Computed values

## Pb diffusion in the Rh bulk
r2SCAN results
remark: this method missed its lab check
energy of the substitutional Pb above the most stable state of Pb there: 0.00 eV
energy of the pair of substitutional Pb and a vacancy on Rh sites above the most stable state of Pb there: 1.30 eV